MnZrSe$_{3}$ (C2/m, no. 12), calculated at 300 K | DFT-r2SCAN | intragrain lattice thermal conductivity along a for a grain size of 100 nm 1.1 W m⁻¹ K⁻¹ | b-axis κ$_{ph}$ within one 100 nm crystallite 0.76 W m⁻¹ K⁻¹ | intragranular κ$_{lat}$ along the c axis (grain size 100 nm) 0.98 W m⁻¹ K⁻¹
Ba$_{6}$SnNb$_{4}$O$_{18}$ (R$\bar{3}$m, no. 166), calculated at 600 K | DFT-r2SCAN | intragrain lattice thermal conductivity along a for a grain size of 100 nm 1.8 W m⁻¹ K⁻¹ | b-axis κ$_{ph}$ within one 100 nm crystallite 1.8 W m⁻¹ K⁻¹ | intragranular κ$_{lat}$ along the c axis (grain size 100 nm) 1.2 W m⁻¹ K⁻¹
HfZrSi$_{2}$O$_{8}$ (I$\bar{4}$m2, no. 119), calculated at 600 K | DFT-r2SCAN | intragrain lattice thermal conductivity along a for a grain size of 100 nm 5.8 W m⁻¹ K⁻¹ | b-axis κ$_{ph}$ within one 100 nm crystallite 5.8 W m⁻¹ K⁻¹ | intragranular κ$_{lat}$ along the c axis (grain size 100 nm) 6.4 W m⁻¹ K⁻¹
SrGeOS$_{2}$ (P2$_{1}$2$_{1}$2$_{1}$, no. 19), calculated at 300 K | DFT-r2SCAN | intragrain lattice thermal conductivity along a for a grain size of 100 nm 1.7 W m⁻¹ K⁻¹ | b-axis κ$_{ph}$ within one 100 nm crystallite 0.91 W m⁻¹ K⁻¹ | intragranular κ$_{lat}$ along the c axis (grain size 100 nm) 0.81 W m⁻¹ K⁻¹
SrCaSeS (R3m, no. 160), calculated at 300 K | r2SCAN+rVV10 | intragrain lattice thermal conductivity along a for a grain size of 100 nm 5.2 W m⁻¹ K⁻¹ | b-axis κ$_{ph}$ within one 100 nm crystallite 5.2 W m⁻¹ K⁻¹ | intragranular κ$_{lat}$ along the c axis (grain size 100 nm) 4.3 W m⁻¹ K⁻¹
Ca$_{2}$P$_{2}$Se$_{6}$ (R$\bar{3}$, no. 148), calculated at 600 K | r2SCAN+rVV10 | intragrain lattice thermal conductivity along a for a grain size of 100 nm 1.3 W m⁻¹ K⁻¹ | b-axis κ$_{ph}$ within one 100 nm crystallite 1.3 W m⁻¹ K⁻¹ | intragranular κ$_{lat}$ along the c axis (grain size 100 nm) 0.30 W m⁻¹ K⁻¹
YbIn$_{2}$Se$_{4}$ (Cccm, no. 66), calculated at 300 K | r2SCAN+rVV10 | intragrain lattice thermal conductivity along a for a grain size of 100 nm 0.94 W m⁻¹ K⁻¹ | b-axis κ$_{ph}$ within one 100 nm crystallite 0.62 W m⁻¹ K⁻¹ | intragranular κ$_{lat}$ along the c axis (grain size 100 nm) 0.56 W m⁻¹ K⁻¹
Na2S2O7 (P-1), at 300 K | DFT-r2SCAN | intragrain lattice thermal conductivity along a for a grain size of 100 nm 1.0 W m⁻¹ K⁻¹ | b-axis κ$_{ph}$ within one 100 nm crystallite 0.90 W m⁻¹ K⁻¹ | intragranular κ$_{lat}$ along the c axis (grain size 100 nm) 0.99 W m⁻¹ K⁻¹